r²SCAN with HSE06 band edges predicts that a Se antisite on the Zn site (Se_Zn) in Zn4SeS3 (No. 215) (in the growth that favours it most) has a midgap formation energy of 2.18 eV.